First-principles data

The (010) surface plane of Cu1 Hf1 In1 S3 (space group Cmcm, No. 63) (another cut) was studied in r2SCAN+rVV10, where its surface energy γ equals 0.33 J m-2.
The (001) surface of WFeAl2Si2 (space group Pmma) (no spin) was studied in DFT-r2SCAN, where its surface energy γ equals 1.67 J m-2.
The (3-1-21) surface of LiSc6RuI12 (space group R-3) was studied in r2SCAN+rVV10, where its surface energy γ equals 0.25 J m-2.
The (001) surface plane of MoPt2-type VPt₂ was studied in DFT-r2SCAN, where its surface energy γ equals 2.19 J m-2.
Within DFT-r2SCAN, the (0001) surface plane of Ag1 Au1 Pt4 (space group P3m1, No. 156) is found to have a surface energy γ of 1.07 J m-2.
Within r2SCAN+rVV10, the (001) surface plane of Bi6 Na5 Te12 (space group P2/m, No. 10) is found to have a surface energy γ of 0.28 J m-2.
The (11-20) surface of TiRu4Ga5 (space group P-3m1) was studied in DFT-r2SCAN, where its surface energy γ equals 1.48 J m-2.
The (0001) surface plane of As8 Ca19 Hg1 Pb3 Se16 Sn6 (space group R3̄m, No. 166) was studied in r2SCAN+rVV10, where its surface energy γ equals 0.22 J m-2.
The (111) surface plane of Li1 Mg3 Pd8 Sn4 (space group Pm3̄m, No. 221) was studied in DFT-r2SCAN, where its surface energy γ equals 1.12 J m-2.
The (001) surface plane of Al1 Rh1 Zn1 (space group I4mm, No. 107) was studied in DFT-PBEsol, where its surface energy γ equals 1.22 J m-2.
The (101) surface of PdPtRu2Te8 (space group P-1) was studied in r2SCAN+rVV10, where its surface energy γ equals 0.81 J m-2.
The (131̄) surface plane of Ca2 Cu3 O6 Ta1 (space group C2/m, No. 12) was studied in DFT-r2SCAN, where its surface energy γ equals 0.78 J m-2.
Within DFT-r2SCAN, the (112) surface of TaPd9In2 (space group P4/mmm) is found to have a surface energy γ of 1.67 J m-2.
Within DFT-r2SCAN, the (101) surface plane of Ba2 P2 Zn1 (space group Ibam, No. 72) is found to have a surface energy γ of 0.56 J m-2.
Within DFT-r2SCAN, the (010) surface of MgNb2O4 (space group Pnnm) is found to have a surface energy γ of 1.51 J m-2.
Within r2SCAN+rVV10, the (01-12) surface of KSc2O2N (space group P-3m1) is found to have a surface energy γ of 1.01 J m-2.